Calculated properties

ordered Ni3Ge0.5Si0.5 (P4/mmm, #123); DFT (LDA) (remark: doubtful); mean density of states in a window of roughly ±0.4 eV centred on EF 0.514 states/eV per atom
ordered MoS0.5SeTe0.5 (P3m1, #156); r²SCAN+D3(BJ); unit-cell parameter a 3.325 Å; unit-cell parameter c 13.10 Å
diamond cubic elemental silicon (Fd-3m, #227); HSE06@PBE; theoretical bandgap 1.18 eV [experiment: band gap 1.11 eV (300 K)]
SnTiNa4O6 (C2, #5); MACE-MPA-0 (machine-learned potential); formation energy -2.18 eV atom⁻¹
karrooite (magnesium dititanate), (0 0 1)-oriented surface, 10.0 Å thin film; LDA+U; ionisation energy 6.21 eV
zirconium(I) bromide (R-3m, #166), free-standing 2D crystal, 2 layers thick; DFT-PBE (remark: doubtful); mean density of states in a window of roughly ±0.2 eV centred on EF 0.199 states/eV per atom
ordered In0.5Ga0.5Se (P-3m1, #164); PBE+D3(BJ); volume 26.9 A^3/atom
BiLa4Sb (I4mm, #107); SevenNet-0 (machine-learned potential); softest optical mode frequency at q = 0 (negative if unstable) 41.66 cm-1
ordered Sn0.125Si0.375Ge0.5 (Amm2, #38); MACE-MPA-0 (machine-learned potential) (remark: doubtful: the cell and its end members may not have kept one structure); alloy formation enthalpy from the Fmmm parent compounds SnGe and SiGe 31.86 meV atom⁻¹
Cu3Se2 (Cmm2, #35), bromine substitutional on selenium (Br_Se) (8-fold site), 1 of 12 replaced; DFT-PBEsol; mean density of states in a window of roughly ±0.4 eV centred on EF 0.439 states/eV per atom
zinc blende Si0.5Ge0.5, (1 1 0)-oriented surface, H-capped slab of thickness 11.9 Å; DFT-PBEsol; theoretical bandgap 0.92 eV [experiment: Si0.5Ge0.5 (alloy, amorphous): optical gap 1.45 eV (film, hydrogenated a-Si,Ge:H, about 50 at.% Ge, glow discharge, Tauc plot)]
Mg4SnSi3N8 (P3m1); PET-OMAD-S+D3(BJ) (machine-learned potential); K0 153 GPa
calcium difluoride (Pnma, #62), (0 1 0)-oriented surface, 7.1 Å thin film; HSE06@PBE; E_vac − E_CBM 1.01 eV
SnGeO4 (Cmmm), (100) surface, 12.9 Å film; DFT (LDA); ionisation energy 8.28 eV
geikielite (magnesium titanium trioxide) (R-3, #148), (11-20)-oriented surface, 10.1 Å thin film; DFT-PBEsol; ionisation energy 6.89 eV
ordered Ge0.25Si0.75 (Cmcm, #63), (0 0 1)-oriented surface, H-capped slab of thickness 5.9 Å; DFT-PBEsol; ionisation energy 4.79 eV
AlGaYN3 (Imm2, #44); DFT-PBEsol; theoretical bandgap 1.52 eV
Ga2InAsSb2 (P3m1, #156), (11-20)-oriented surface, 4.4 Å thin film; DFT-PBE; theoretical bandgap 1.17 eV
Ti2LiO4 (I4_1/amd, #141), neutral lithium antisite on the titanium site (Li_Ti), 28-atom supercell, elemental reference states; DFT-PBE (remark: doubtful: it includes the strain energy of another functional's geometry); formation energy E_f 0.69 eV
AlY2LaO6 (Cmc2_1, #36); DFT (r2SCAN); CBM effective mass 0.57 m0
MoTaN2 (P-3m1, #164), (10-10)-oriented surface, 5.0 Å thin film; SevenNet-l3i5 (machine-learned potential); surface formation energy 1.46 J/m2
wurtzite boron monophosphide, (10-10)-oriented surface, 13.8 Å thin film; WC (remark: doubtful: it includes the strain energy of another functional's geometry); surface formation energy 1.73 J/m2
ordered Sn0.5Ge0.5 (R-3m, #166), (11-20)-oriented surface, H-capped slab of thickness 4.4 Å; DFT-PBE; E_vac − E_CBM 3.63 eV
ordered LiSn0.5Ge0.5NO (Pc, #7); DFT-PBEsol; directionally averaged hole effective mass (harmonic mean) 1.004 m0; alloy formation enthalpy from the Pca21 parent compounds LiSnNO and LiGeNO 8.460 meV atom⁻¹